First-principles data

formula	space group	method	remark	result	measured
TaCoP	P2_1/m	r²SCAN	-	formation energy from the elements -0.76 eV per atom	-
Rb2BaPbSb2	Pmc2_1	r2SCAN+rVV10	-	formation energy from the elements -0.73 eV per atom	-
Ni2Pt	C2/m	r²SCAN	-	⟨q_Bader⟩(Ni) 0.29 e; ⟨q_Bader⟩(Pt) -0.57 e	-
Ca3SiO5 (tricalcium silicate)	Cm	r²SCAN	-	calculated density 3.19 g/cm³	Ca3SiO5 (phase not stated): density = 3.16 g/cm³
PbBi4S7	Cm	r2SCAN+rVV10	-	sulfur 3p occupation number per atom 4.7; occupied S 3p band center relative to the valence band maximum -2.25 eV	-
BaCaZn2Ga2	P-3m1	r²SCAN	metallic, and in good metals electrons carry most of the heat	carrier thermal conductivity at 300 K according to the Wiedemann–Franz law 21 W/m·K; ratio of bulk to shear moduli (K/G) 1.38; longitudinal sound velocity v_L 4.20 km s⁻¹; transverse sound velocity 2.55 km s⁻¹; Debye sound velocity v_D 2.81 km s⁻¹; Debye characteristic temperature 289 K; glass limit of κ_lat 0.62 W/m·K	-
Y2RhAl4Ge2	I4/mmm	r²SCAN	-	volume 19.1 Å3/atom	-
Ni5RuPt4	P4/mmm	r²SCAN	metallic, and in good metals electrons carry most of the heat	ratio of bulk to shear moduli (K/G) 2.27; longitudinal sound velocity v_L 5.06 km s⁻¹; transverse sound velocity 2.67 km s⁻¹; Debye sound velocity v_D 2.98 km s⁻¹; Debye characteristic temperature 379 K; glass limit of κ_lat 1.1 W/m·K	-